First-principles data

| Crystal | Symmetry | System | Functional | E_vac − E_CBM [eV] |
|---|---|---|---|---|
| MgZrN2 | I41/amd | (110) surface, 4.7 Å film | LDA | 3.91 |
| RhNaRb₂Cl₆ | P3̄m1, No. 164 | (112̄0)-oriented surface, 10.4-Å-thick slab | SG4 | 4.03 |
| Cd₂Pb₄Se₅Te | P3̄m1, No. 164 | (101̄0)-oriented surface, 11.0-Å-thick slab | TASK | 3.82 |
| ZnO2 | Pa-3 | (001) surface, 9.8 Å film | WC | 3.14 |